Simulation summary

Ce2PaO4Se in P4/mmm / r²SCAN+U / 5d orbital population per Ce atom (occupied states) 1.3 / DOS-weighted average of E − E_F over occupied Ce 5d states -5.59 eV / 4f orbital population per Ce atom (occupied states) 1.2 / DOS-weighted average of E − E_F over occupied Ce 4f states -1.63 eV / 6d orbital population per Pa atom (occupied states) 1.4 / DOS-weighted average of E − E_F over occupied Pa 6d states -6.62 eV